CoNi2Cu (P4/mmm, tetragonal) | PET-OMat-S (machine-learned potential) | frequency of the lowest Γ-point optical mode (negative values denote imaginary frequencies) 142.1 cm⁻¹
PtPd3In4 (R3), neutral Pd-on-In antisite (next to 6 In, 6 Pd and 1 Pt), 32-atom cell | hybrid DFT (HSE06) | electronic DOS in a window of about ±0.4 eV centered on the Fermi energy 0.335 states/eV per atom
portlandite CaH2O2, neutral H vacancy defect, 45-atom host supercell | HISS (remark: doubtful) | computed max. energy gap near EF 4.475 eV
CaRhBi2 (101) surface (P4/nmm, tetragonal), t_film = 8.2 Å | r2SCAN+D3(BJ)+SOC | electronic DOS in a window of about ±0.2 eV centered on the Fermi energy 0.392 states/eV per atom
Ba2Co5Ge4 (C2/m, monoclinic) | PET-OMat-S (machine-learned potential) | incompressibility 69 GPa
Ta11Ru (001) surface (Immm, orthorhombic), t_film = 20.6 Å | HISS | electronic DOS in a window of about ±0.2 eV centered on the Fermi energy 0.798 states/eV per atom
Ni6CuAl5 (Immm, orthorhombic) | DFT (LDA) (remark: doubtful: it includes the strain energy of another functional's geometry) | enthalpy of formation -0.59 eV/atom
WAl5 (P6_322, hexagonal), substitutional Nb impurity at the W site, on 1 of 6 sublattice sites | DFT (LDA) | electronic DOS in a window of about ±0.4 eV centered on the Fermi energy 0.191 states/eV per atom
LiF2H (P6_3/mmc, hexagonal), neutral H vacancy defect, vs. pure elements, 32 atoms/cell | DFT (r2SCAN) | defect formation energy 3.97 eV
EuMg2H6 (P4/mmm, tetragonal) | DFT (PBEsol) | lattice constant a 3.671 Å | unit-cell parameter c 7.971 Å
Pd2CoNiSn8 (I4/mmm, tetragonal) | PET-OMat-S (machine-learned potential) | enthalpy of formation -0.24 eV/atom
Nb3Br8, neutral Nb vacancy defect in a sheet, 33-atom host supercell | DFT (PBEsol) (remark: doubtful: the average over energy may be far from the value at the Fermi level itself, and can even change the other way) | electronic DOS in a window of about ±0.4 eV centered on the Fermi energy 0.305 states/eV per atom